{"formula": "rutile TiO2 supercell (8 formula units) containing 1 interstitial H plus 1 Al substituting for Ti", "case": "lowest arrangement found, (110) film at 0% biaxial strain, space group P1, the ideal rutile cell's axes a ≤ b", "xc": "DFT (LDA)", "remark": "not checked against measurements; undoped rutile TiO2 comes out much too soft; includes local shifts around the defects", "average polar displacement of Ti along a [Å]": 0.029, "average polar shift of Ti in the b direction [Å]": 0.008, "average Ti polar off-centering along c [Å]": 0.046}
{"formula": "SrTiO3 perovskite (1 Sc replacing Ti, 1 H interstitial, 4-f.u. cell)", "case": "lowest arrangement found, stress-free, space group P1, pseudocubic axes a ≤ b ≤ c", "xc": "r²SCAN+rVV10", "remark": "not checked against measurements; omits the quantum motion that keeps real SrTiO3 non-polar; includes local shifts around the defects", "average polar displacement of Ti along a [Å]": 0.003, "average polar shift of Ti in the b direction [Å]": 0.046, "average Ti polar off-centering along c [Å]": 0.100}
{"formula": "Zn/Ta co-substituted rutile TiO2 (1 Zn and 2 Ta per 8 f.u., each replacing one Ti)", "case": "lowest arrangement found, stress-free, space group Imm2, the ideal rutile cell's axes a ≤ b", "xc": "r²SCAN+rVV10", "remark": "not checked against measurements; functionals disagree on whether it's polar; undoped rutile TiO2 comes out much too soft; includes local shifts around the defects", "average polar displacement of Ti along a [Å]": 0.019, "average polar shift of Ti in the b direction [Å]": 0.019, "average Ti polar off-centering along c [Å]": 0.000}
{"formula": "anatase TiO2 supercell of 16 formula units with 1 Be substituting for Ti and 2 F for O", "case": "lowest arrangement found, stress-free, space group P1, the ideal anatase cell's axes a ≤ b", "xc": "DFT-PBEsol", "remark": "not checked against measurements; includes local shifts around the defects", "average polar displacement of Ti along a [Å]": 0.002, "average polar shift of Ti in the b direction [Å]": 0.010, "average Ti polar off-centering along c [Å]": 0.010}
{"formula": "Ca-alloyed SrTiO3 perovskite with 4 Ca on the Sr sublattice per 8 formula units", "case": "one quasi-random cell, (001) film at +3% biaxial strain, space group Pm, pseudocubic axes a ≤ b", "xc": "r²SCAN+rVV10", "remark": "not checked against measurements; the perovskite cell's tilts and polarity may come from its cation order; for one orientation of the dopants; omits the quantum motion that keeps real SrTiO3 non-polar; includes local shifts around the defects", "average polar displacement of Ti along a [Å]": 0.197, "average polar shift of Ti in the b direction [Å]": 0.131, "average Ti polar off-centering along c [Å]": 0.000}
{"formula": "anatase TiO2 supercell of 8 formula units with 1 La substituting for Ti and 1 Cl for O", "case": "lowest arrangement found, stress-free, space group Cm, the ideal anatase cell's axes a ≤ b", "xc": "DFT (LDA)", "remark": "not checked against measurements; the anatase cell is partly reconstructed; its symmetry isn't settled; includes local shifts around the defects", "average polar displacement of Ti along a [Å]": 0.000, "average polar shift of Ti in the b direction [Å]": 0.091, "average Ti polar off-centering along c [Å]": 0.078, "ionic contribution to the polarization based on formal charges [μC/cm2]": 26.7}
{"formula": "rutile TiO2 with 1 Pb_Ti and 1 V_O per 12-f.u. cell", "case": "lowest arrangement found, stress-free, space group Pm, the ideal rutile cell's axes a ≤ b", "xc": "DFT-PBEsol", "remark": "not checked against measurements; the rutile cell is partly reconstructed; the rutile cell can't hold a distortion that may lower it; undoped rutile TiO2 comes out much too soft; includes local shifts around the defects", "average polar displacement of Ti along a [Å]": 0.007, "average polar shift of Ti in the b direction [Å]": 0.007, "average Ti polar off-centering along c [Å]": 0.047}
{"formula": "anatase-phase TiO2 with 1 Y substituted for Ti and 1 Li inserted interstitially in a cell of 8 formula units", "case": "lowest arrangement found, stress-free, space group P1, the ideal anatase cell's axes a ≤ b", "xc": "r²SCAN+rVV10", "remark": "not checked against measurements; functionals give different space groups; includes local shifts around the defects", "average polar displacement of Ti along a [Å]": 0.028, "average polar shift of Ti in the b direction [Å]": 0.012, "average Ti polar off-centering along c [Å]": 0.067}
{"formula": "perovskite CaTiO3 with 5 Zr for Ti in 8 formula units", "case": "one quasi-random cell, stress-free, space group P1, pseudocubic axes a ≤ b ≤ c", "xc": "DFT (LDA)", "remark": "not checked against measurements; includes local shifts around the defects", "average polar displacement of Ti along a [Å]": 0.070, "average polar shift of Ti in the b direction [Å]": 0.001, "average Ti polar off-centering along c [Å]": 0.069}
{"formula": "rutile-type TiO2 incorporating 3 Sc on the Ti sublattice and 1 Sc in the interstices per 12 formula units", "case": "lowest arrangement found, stress-free, space group P1, the ideal rutile cell's axes a ≤ b", "xc": "r²SCAN+rVV10", "remark": "not checked against measurements; the rutile cell can't hold a distortion that may lower it; undoped rutile TiO2 comes out much too soft; includes local shifts around the defects", "average polar displacement of Ti along a [Å]": 0.011, "average polar shift of Ti in the b direction [Å]": 0.042, "average Ti polar off-centering along c [Å]": 0.030, "ionic contribution to the polarization based on formal charges [μC/cm2]": 8.5}
{"formula": "perovskite SrTiO3 with 4 Zr for Ti in 8 formula units", "case": "one quasi-random cell, stress-free, space group Cc, pseudocubic axes a ≤ b ≤ c", "xc": "r²SCAN+rVV10", "remark": "not checked against measurements; omits the quantum motion that keeps real SrTiO3 non-polar; includes local shifts around the defects", "average polar displacement of Ti along a [Å]": 0.049, "average polar shift of Ti in the b direction [Å]": 0.079, "average Ti polar off-centering along c [Å]": 0.079}
{"formula": "anatase TiO2 supercell of 8 formula units with 2 Ti replaced by Lu and 1 O vacancy", "case": "lowest arrangement found, stress-free, space group P1, the ideal anatase cell's axes a ≤ b", "xc": "DFT-PBEsol", "remark": "not checked against measurements; the anatase cell is probably only metastable; the anatase cell is partly reconstructed; an anion lies between two sites, so this means little; includes local shifts around the defects", "average polar displacement of Ti along a [Å]": 0.045, "average polar shift of Ti in the b direction [Å]": 0.000, "average Ti polar off-centering along c [Å]": 0.057, "ionic contribution to the polarization based on formal charges [μC/cm2]": 14.6}
{"formula": "rutile TiO2 with 2 Y_Ti and 1 V_O per 8-f.u. cell", "case": "lowest arrangement found, (110) film at 0% biaxial strain, space group Imm2, the ideal rutile cell's axes a ≤ b", "xc": "r²SCAN+rVV10", "remark": "not checked against measurements; for one orientation of the dopants; undoped rutile TiO2 comes out much too soft; includes local shifts around the defects", "average polar displacement of Ti along a [Å]": 0.082, "average polar shift of Ti in the b direction [Å]": 0.082, "average Ti polar off-centering along c [Å]": 0.000, "ionic contribution to the polarization based on formal charges [μC/cm2]": 10.5}